First-principles data

Q: What does HISS give for La2Lu2S4TeSe (space group C2) (remark: doubtful: the cell and its end members may not have kept one structure)?
A: The energy of mixing from Lu4S4TeSe and La4S4TeSe in the C2/m structure is 28.67 meV/atom.